Calculated properties

We ran r²SCAN on an O atom (bonded to 4 In; 2.74 Å from the defect) at interstitial H (charge +1; as a hydroxyl; nearest metals Zn at 2.5 Å, Zn at 2.5 Å, In at 2.7 Å, In at 2.7 Å and In at 2.8 Å) in amorphous In-Zn oxide (In:Zn = 5:1) (remark: such values missed their lab check; a learned potential made the glass) and found that its C_Q (e²qQ/h) of ¹⁷O is -1.20 MHz and its η_Q is 0.84.
When substitutional Os in diamond (C) (charge -1, spin 1/2, about C3v symmetry, nucleus: C with 4 C at 1.51 to 1.55 Å, 3.82 Å from the atom with the most spin, mean of 3 alike) is calculated with DD-PBE0 on HSE06 geometries, the A_iso(¹³C) is 42.9 MHz, the anisotropic ¹³C HFC A_aniso (A∥ = A_iso + 2A_aniso) is 2.09 MHz and the atomic spin population (Voronoi partitioning) is 0.023 electrons.
When one impact of a neutral 5 eV H atom on Ru(0001) without adsorbates (normal impact, in-plane distance from the aim point 0.77 Å for outermost-layer Ru and 1.30 Å for Ru at depth 2.0 Å, sample at 0 K, depths referenced to the topmost host atom, negative outward) is calculated with r²SCAN molecular dynamics (remark: one trajectory, not a mean; leaves out the loss to the electrons, which may be larger), the instantaneous separation r between the projectile and its nearest neighbour at 0.3 fs is 2.82 angstrom, the instantaneous separation r between the projectile and its nearest neighbour at 2.1 fs is 2.21 angstrom, the instantaneous separation r between the projectile and its nearest neighbour at 3.8 fs is 1.63 angstrom, the instantaneous separation r between the projectile and its nearest neighbour at 6 fs is 1.11 angstrom, the instantaneous separation r between the projectile and its nearest neighbour at 8.1 fs is 1.56 angstrom and the instantaneous separation r between the projectile and its nearest neighbour at 9.8 fs is 1.42 angstrom.
When the vacancy-F pair (V_O–F_O) in wurtzite BeO (No. 186) (lowest-energy configuration for each charge state) is calculated with HSE (remark: its two charges lie on unlike sites or axes; not checked against measurements), the defect level E(0/-1) − E_v, hydrostatic strain with ΔV/V₀ = -1.5% is 7.434 eV, the defect level E(0/-1) − E_v, hydrostatic strain with ΔV/V₀ = +1.5% is 7.319 eV, the Fermi level above E_V at which the stable charge state changes between 0 and -1, with +2% biaxial strain in the (001) plane is 7.570 eV, the thermodynamic transition level (0/-1) relative to the valence band maximum, uniaxial stress along [100] giving -1% strain, energetically preferred orientation is 7.379 eV and the thermodynamic transition level (0/-1) relative to the valence band maximum, uniaxial stress along [100] giving +1% strain, energetically preferred orientation is 7.461 eV.
We ran r²SCAN ΔSCF on HSE06 geometries on a Ge atom (bonded to 3 Si at 2.38 to 2.48 Å; 0.0 Å from the defect's centre; 0.4 Å into the Si0.75Ge0.25 from the interface) at a Ge dangling bond (backed by three Si) (charge -1; 0.4 Å into the Si0.75Ge0.25 from the interface) in a stack of SiO2 on relaxed Si0.75Ge0.25(001) (remark: atoms' shifts narrowly missed their lab check; one small model of the interface; the alloy is an ordered stand-in) and found that its Ge 2p core-level shift relative to the mean binding energy inside defect-free Si0.75Ge0.25 is -1.30 eV.
We ran r²SCAN+rVV10 on a freestanding (111)-oriented ZrO2 thin film 6 cation layers thick, cut from the ferroelectric orthorhombic Pca2_1 phase (polar axis c, with 1 × (OH⁻ added on the positive face and H⁺ added on the negative face), doped with 1 Si for Zr per 46 Å² cell, dopants in the outermost cation layer at the polarization's positive face) (remark: not checked against measurements) and found that its layer-resolved mean bond-vector change on doping, cation layer 1 from the positive polar surface is 0.74 angstrom, its layer-resolved mean bond-vector change on doping, cation layer 2 from the positive polar surface is 0.20 angstrom, its layer-resolved mean bond-vector change on doping, cation layer 3 from the positive polar surface is 0.06 angstrom, its layer-resolved mean bond-vector change on doping, cation layer 4 from the positive polar surface is 0.02 angstrom, its layer-resolved mean bond-vector change on doping, cation layer 5 from the positive polar surface is 0.01 angstrom and its layer-resolved mean bond-vector change on doping, cation layer 6 from the positive polar surface is 0.00 angstrom.
When the formation of [Ir(SO4)(H2O)5]⁺ and H2O from [Ir(H2O)6]³⁺ and SO4²⁻ in aqueous solution (ligand, in any protonation state: sulfate) is calculated with ωB97M-V/SMD//B3LYP-D4 with 12 explicit outer waters plus a DLPNO-CCSD(T) correction found without them (remark: the same calculation in ωB97M-V/SMD missed its lab check; the method's mean absolute error on like measurements is 2.3 log units), the log10 of the association constant at 25 °C is 7.1.
We ran HISS on a Si vacancy near the interface of ZrO2/SiO2 on (001)-oriented Si (SiO2 on the upper Si(001) face, interface 1, 7.2 Å into the Si, site with 4 Si bonds, E_F = E_VBM(Si), μ from Si) (remark: one site in one model; a nearby site is lower; a lower state of another sort isn't counted; not checked against measurements) and found that its E_form(q = +2) is 4.22 eV, its E_form(q = +1) is 4.22 eV and its E_form(q = 0) is 4.80 eV.
When the water-solvated [Hf(C6H12NO3)(OH)(H2O)2] complex (capped octahedral, singlet, ligand bound by 3 alcohol O and 1 amine N; ligand, in any protonation state: triethanolamine) is calculated with B3LYP-D4/C-PCM with no outer waters, the shortest bond length from Hf to the ligand's alcohol O is 2.039 Å, the longest bond length from Hf to the ligand's alcohol O is 2.077 Å, the length of the bond between Hf and the amine N of the ligand is 2.509 angstrom, the Hf–OH distance is 2.101 angstrom, the shortest Hf–OH2 bond length is 2.384 angstrom and the max. hafnium–water bond length r(Hf–O_w) is 2.403 angstrom.
When the Zr-Mg pair (Zr_Al–Mg_Al) in alpha-Al2O3 (No. 167) (lowest-energy configuration for each charge state) is calculated with r²SCAN (remark: the supercell may bias an open shell's anisotropy; not checked against measurements), the minimum principal component of the elastic dipole tensor, charge state -1, Fermi level at the valence band maximum (positive for expansion) is 18.1 eV, the second-largest principal value of the elastic dipole tensor P_ij at q = -1 with the Fermi level at the valence band edge (positive sign for expansion) is 30.1 eV and the maximum eigenvalue of the elastic dipole tensor P_ij for q = -1 and E_F = E_VBM (positive = expansive) is 32.9 eV.
We ran TASK on r²SCAN+rVV10 geometries on a shorted capacitor of polar (Pca21) Hf0.5Zr0.5O2 (111) between Ru(0001) electrodes (6 cation planes thick, ordered alloy, hcp Ru strained to fit the film, abrupt single-domain model, polarization counted from cubic fluorite, with W in place of the metal of the electrode's first plane at its top interface, at the bottom electrode) (remark: the same calculation in r2SCAN+rVV10 missed its lab check; includes any change in the interface's bonding) and found that its switching-induced shift of the electron injection barrier (P away from minus toward the electrode) is -0.31 eV.
When F migration by the interstitial mechanism in NbN (P-6m2) is calculated with r²SCAN+rVV10 on rescaled r²SCAN geometries (remark: not checked against measurements), the activation energy for migration along [001] neglecting zero-point energy is 3.08 eV and the E_m along [001] (incl. r2SCAN ZPE) is 3.04 eV.
We ran r²SCAN+rVV10 on BCl3 on TiN(111) capped by 1 ML F in the N lattice sites of the next layer (undissociated, 1.08 molecules/nm²) (remark: not checked against measurements; an idealized termination) and found that its binding energy to the surface (negative if bound) is -0.36 eV.
We ran optB86b-vdW on a bilayer of H-MoSTe (S-Mo-Te from the bottom) in AbA BaB stacking (registry given bottom first, anions in caps) (remark: not checked against measurements; rough, as the gap is nearly or fully closed) and found that its change in electrostatic potential from the bottom vacuum to the top vacuum is 2569.4 mV, its interlayer shear mode (SM) frequency for rigid layers is 18.3 cm^-1 and its rigid-layer breathing mode frequency is 31.5 cm^-1.
We ran r²SCAN on r²SCAN+rVV10 geometries on a Mo atom (bonded to 6 C) of intact adsorbed Mo(CO)6 on uncovered (111) face of platinum (adsorption density 0.94 nm⁻²) (remark: at best metastable, as a reacted form is lower) and found that its Mo Bader charge (ground state) is 1.34 e, its atoms-in-molecules (AIM) charge on Mo with the core vacancy present and its charge counted is 1.00 e and its ΔN_Bader of the adsorbate (core-hole state minus ground state, overestimates charge transfer) is 0.97.
We ran LAK on r²SCAN geometries on an In atom (bonded to 6 O at 2.10 to 2.33 Å) in amorphous In-Ga oxide (In:Ga = 2:1) (defect-free, quenched sample 4) (remark: such values missed their lab check, which had only other elements; a learned potential made the glass) and found that its indium-115 quadrupolar coupling C_Q is -147 MHz.
We ran r²SCAN+rVV10 on the etch step *TiF + *O + HF(g) + H2O(g) → *TiF-F + *O-H + H2O(g) (HF splitting its H-F bond over TiF and O, with H2O as the proton's relay) on fluorinated rutile TiO2(110) surface with 5.2 terminal and 5.2 bridging F atoms per nm² (1.15 nm² surface cell) (remark: not checked against measurements; a higher saddle may lie on the way; sensitive to the slab's thickness; the saddle covers only a later part of the step; the surface is metastable, as it has a lower form) and found that its activation barrier relative to the adsorbed state is 0.82 eV and its E_TS relative to the separated reactants is -0.06 eV.
We ran binary-encounter-Bethe (BEB) theory on G0W0 levels//ωB97X-D3(BJ) on gaseous GeH2Cl2 (name: dichlorogermane) (remark: not checked against measurements) and found that its electron-impact total ionization cross section (TICS) at 12 eV is 0.0370 Å², its electron-impact total ionization cross section (TICS) at 15 eV is 1.40 Å², its electron-impact total ionization cross section (TICS) at 20 eV is 4.20 Å², its electron-impact total ionization cross section (TICS) at 30 eV is 7.89 Å², its electron-impact total ionization cross section (TICS) at 50 eV is 10.5 Å² and its electron-impact total ionization cross section (TICS) at 70 eV is 10.8 Å².
We ran HISS on C incorporated on the O sublattice in monoclinic ZrO2 (O site with Zr coordination number 3 and average bond distance 2.09 Å, supercell moment 2 μB for charge +2, 1 μB for charge +1, metastable atomic arrangement for charge +2) (remark: one charge is never the lowest (negative U); such values missed their lab check) and found that its vertical emission energy for radiative capture of an electron by the defect in charge state +2 is 1.70 eV and its E_opt (vertical), electron photoionization to the conduction band from charge +1 is 3.81 eV.
When a near-interface Si vacancy in Al2O3/Si(001) (0.2 Å into the Si from interface 1, the upper (001) face of Si against Al2O3, at a site bonded to 2 O + 2 Si) is calculated with HSE (remark: one site in one model; shallow levels aren't counted; includes a wider rearrangement of the stack; its rebonding leaves an atom further out short of a bond), the defect charge stable across the Si bandgap is 0.00 e.
When the reaction Al(CH3)2Cl* → Al(CH3)Cl* + CH3* on Al-terminated Al3Ta(110) precovered with 17.2 Al per nm² (1.4 nm² cell) is calculated with optB88-vdW//rev-vdW-DF2 (remark: the same calculation in rev-vdW-DF2 missed its lab check on clean surfaces' barriers), the E_TS − E_IS, with the adsorbed reactant as initial state is 0.45 eV and the TS energy vs. gas-phase reactant is -0.57 eV.
When an O vacancy near the interface of Al2O3 on In-terminated InP(001) (1.1 Å into the amorphous Al2O3 from interface 1, the upper cation-terminated (001) face of InP against Al2O3, at a site bonded to 2 Al + 1 In) is calculated with HSE (remark: one site in one model; shallow levels aren't counted; a lower structure may be missing), the preferred charge state in the p-type limit (Fermi level at the InP VBM) is 2 e and the stable charge state at the CBM of InP is 0.00 e.
We ran r²SCAN on a Ga atom (neighbours O at 1.82, 1.83 and 1.93 Å; H at 1.57 Å; nearest metal In at 3.13 Å; 1.57 Å from the defect) at an O vacancy holding one H (charge -1; as H on metal; the missing O was bonded to 1 In and 2 Ga; nearest metals Ga at 1.9 Å, Ga at 2.0 Å, In at 2.3 Å, In at 3.0 Å and Zn at 3.5 Å) in a-InGaZnO (In:Ga:Zn = 2:1:1) (remark: not checked against measurements; a learned potential made the glass; it may ionize in a larger cell; metals trap two of the electrons, and in HSE06 such forms are almost never as stable as charge +1; without the cell's charged background, about 0.2 eV higher per unit of positive charge; with the core hole its sign may differ) and found that its initial-state Ga 1s core-level binding energy shift relative to the Ga average in the defect-free film is -0.01 eV and its ΔE_B(Ga 1s, initial state) with respect to the same site in the defect-free cell is 0.19 eV.
We ran r²SCAN on Cd incorporated on the Si sublattice in WSi2 (No. 139) (remark: not checked against measurements; may not be converged with the cell's size) and found that its defect formation energy of dissolved Cd, chemical potentials fixed by bulk Cd and bulk Si is 2.71 eV.